Simulation summary

gaseous ZrClI, name: chloroiodozirconium
functional: CCSD(T)//ωB97X-D3(BJ)
remark: not a one-electron transition, so may not be a spectrum's first strong band
vertical ionization energy: 7.43 eV